Computed values

According to ωB97X-D3(BJ), a ligand-transfer intermediate in the gas-phase reaction Ti(CH<sub>3</sub>)Cl<sub>3</sub> + Zn(C<sub>2</sub>H<sub>5</sub>)<sub>2</sub> → Ti(C<sub>2</sub>H<sub>5</sub>)Cl<sub>3</sub> + Zn(C<sub>2</sub>H<sub>5</sub>)(CH<sub>3</sub>) (singlet, whose only reacting bonds are the old Ti-C and the new Ti-C, off the path) has an entropy relative to the separated reactants at 298 K and 1 bar of -162.4 J/(mol K), a Cl–Zn bond length for the shorter additional bond between the two reactants of 2.29 angstrom, a MBO(Cl–Zn) for the shorter additional inter-reactant bond of 0.55, a Cl–Zn bond length for the longer additional bond between the two reactants of 2.32 angstrom, a Cl–Zn Mayer bond order (longer extra bond linking the reactants) of 0.51 and a q<sub>Hirshfeld</sub> (first reactant fragment) of -0.20 e.